Computed values

## monoclinic InGa4AlP6 (Cm, #8)
HSE06@PBE results
calculated band-gap energy: 2.08 eV

## GaAl7N8 (P3m1)
PBEsol results
average volume per atom: 10.6 Å³/atom